formula; symmetry; method; result
Fe2Se2Tl; Cmcm, No. 63; DFT (r2SCAN); "mean Bader charge (Tl) 0.59 e; mean Bader charge (Fe) 0.65 e; mean Bader charge (Se) -0.94 e"
NbO4Ta; Cmmm, No. 65; DFT (r2SCAN); bulk modulus 261 GPa
Y5Zr3; Cmmm, No. 65; DFT (r2SCAN); "interband ε2 (3 eV) 12; interband ε2 (5 eV) 4.5"
HgO8PuV2; C2/m, No. 12; r2SCAN shifted to the HSE06 gap; "onset of direct absorption at 1 per μm 3.30 eV; computed onset above band gap 0.18 eV; onset of direct absorption at 10 per μm 3.60 eV; direct absorption at 589 nm 0.00 per μm; efficiency of an ideal solar cell 0.5 μm thick by direct absorption 1.7 %"